Computed values

r²SCAN gives ilmenite NaBiO3 in #148 a formation energy per atom of -1.28 eV/atom.
r²SCAN predicts that Hf4BN2 in #74 has a formation energy per atom of -1.34 eV/atom.
As measured, AuSn (P63/mmc) has a formation enthalpy of -30.5 kJ/mol (hexagonal, 298 K). r²SCAN predicts that NiAs-type AuSn has a formation energy per atom of -0.13 eV/atom.
r²SCAN gives MgIn2N2 in R-3m a formation energy per atom of -0.35 eV/atom.
r²SCAN gives Zr4BN3 in #221 a formation energy per atom of -1.67 eV/atom.
r²SCAN predicts that IrCuB in #43 has a formation energy per atom of -0.21 eV/atom.
r²SCAN predicts that ScCu2P2 in P-3m1 has a formation energy per atom of -0.77 eV/atom.
r²SCAN predicts that Gd2Ni2Al in #71 has a formation energy per atom of -0.46 eV/atom.
r²SCAN gives BaTe4O9 in #15 a formation energy per atom of -1.46 eV/atom.
r²SCAN gives CaV3O8 in #8 a formation energy per atom of -2.65 eV/atom.
r²SCAN predicts that Li2IrF6 in #162 has a formation energy per atom of -2.39 eV/atom.
r²SCAN gives orthorhombic LaScO3 a formation energy per atom of -3.85 eV/atom.
r²SCAN gives AgAsO3 in #12 a formation energy per atom of -0.98 eV/atom.
rev-vdW-DF2 gives SmHI2 in #194 a formation energy per atom of -1.27 eV/atom.
r²SCAN predicts that monoclinic Ba2BiTaO6 has a formation energy per atom of -2.77 eV/atom.
r²SCAN predicts that Ti5Ga3 in #193 has a formation energy per atom of -0.48 eV/atom.
r²SCAN gives Lu6Mn23 in #225 a formation energy per atom of -0.11 eV/atom.
r²SCAN+rVV10 gives AgCuZnGeTe4 in #82 a formation energy per atom of -0.18 eV/atom.
r²SCAN gives Hf2TcZn in #225 a formation energy per atom of -0.39 eV/atom.
r²SCAN predicts that LaRh3PtB in #191 has a formation energy per atom of -0.71 eV/atom.
r²SCAN predicts that Ba2OTe in #129 has a formation energy per atom of -2.49 eV/atom.
r²SCAN predicts that Fe3CoB4 in #6 has a formation energy per atom of -0.24 eV/atom.
r²SCAN gives Ba6Ga5N in #167 a formation energy per atom of -0.57 eV/atom.
r²SCAN gives CaZrMn4Si4 in P4/mmm a formation energy per atom of -0.51 eV/atom.
r²SCAN gives TiVGaC in #164 a formation energy per atom of -0.71 eV/atom.
r²SCAN predicts that TaNiPt2 in #59 has a formation energy per atom of -0.70 eV/atom.
r²SCAN+rVV10 predicts that SbSeBr in #62 has a formation energy per atom of -0.49 eV/atom.
r²SCAN predicts that Ti3Fe2Be in #123 has a formation energy per atom of -0.21 eV/atom.
r²SCAN+rVV10 gives Hg3S2F2 in I213 a formation energy per atom of -0.92 eV/atom.
SCAN predicts that Mn5Ir in Cmmm has a formation energy per atom of -0.24 eV/atom.
r²SCAN predicts that ZrNi2Al5 in #139 has a formation energy per atom of -0.62 eV/atom.
r²SCAN+rVV10 predicts that InBi in #225 (spin polarization neglected) has a formation energy per atom of 0.02 eV/atom.